Computed values

tetragonal La₂Co₃CuGe₄ (space group No. 115) by r2SCAN -> max. atomic moment 1.64 μ_B, volume magnetization μ0M 0.00 T, magnitude of the spin polarisation P at the Fermi energy 0.00 %, energy by which FM order is favored over the best competing order -5 meV per magnetic atom
triclinic RhNb₂O₇ (space group No. 1) by r²SCAN+rVV10 -> max. atomic moment 0.55 μ_B, volume magnetization μ0M 0.00 T, energy by which FM order is favored over the best competing order -22 meV per magnetic atom
Y2Mn3Ru3Al2B2 (space group Cm) by r2SCAN -> max. atomic moment 3.09 μ_B, volume magnetization μ0M 0.00 T, magnitude of the spin polarisation P at the Fermi energy 0.00 %, energy by which FM order is favored over the best competing order -55 meV per magnetic atom
triclinic LiCr₅Si₈O₂₄ (space group No. 2) by r²SCAN+U+rVV10 -> max. atomic moment 2.43 μ_B, volume magnetization μ0M 0.00 T, energy by which FM order is favored over the best competing order -6 meV per magnetic atom
monoclinic RbTlFeCrVO₅(PO₄) (space group No. 12) by r2SCAN -> max. atomic moment 3.85 μ_B, volume magnetization μ0M 0.00 T, energy by which FM order is favored over the best competing order -53 meV per magnetic atom
orthorhombic yttrium monocarbide (YC) (space group No. 55) by r²SCAN+rVV10 (remark: the magnetic order is undecided) -> max. atomic moment 0.02 μ_B, volume magnetization μ0M 0.01 T, magnitude of the spin polarisation P at the Fermi energy 10 %
hexagonal NiFeAl₂S₅ (space group No. 194) by r²SCAN+rVV10 -> max. atomic moment 2.93 μ_B, volume magnetization μ0M 0.00 T, magnitude of the spin polarisation P at the Fermi energy 0.00 %, energy by which FM order is favored over the best competing order -57 meV per magnetic atom
Mn3AlAs3 (space group I-4m2) by r²SCAN+rVV10 (remark: the magnetic order is undecided) -> max. atomic moment 4.16 μ_B, volume magnetization μ0M 0.11 T, magnitude of the spin polarisation P at the Fermi energy 41 %, energy by which FM order is favored over the best competing order -107 meV per magnetic atom
rhombohedral FeAsO₃ (space group No. 148) by r²SCAN+U+rVV10 -> max. atomic moment 3.98 μ_B, volume magnetization μ0M 0.00 T, energy by which FM order is favored over the best competing order -23 meV per magnetic atom
monoclinic CuHfSnO₅ (space group No. 4) by r²SCAN+rVV10 -> max. atomic moment 0.61 μ_B, energy by which FM order is favored over the best competing order -40 meV per magnetic atom
tetragonal Ba₂PdMoTe₄ (space group No. 132) by r2SCAN -> max. atomic moment 1.51 μ_B, volume magnetization μ0M 0.09 T, magnitude of the spin polarisation P at the Fermi energy 68 %, energy by which FM order is favored over the best competing order 24 meV per magnetic atom
monoclinic Cr₂VO₅ (space group No. 15) by r²SCAN+U -> max. atomic moment 2.34 μ_B, volume magnetization μ0M 0.00 T, energy by which FM order is favored over the best competing order -8 meV per magnetic atom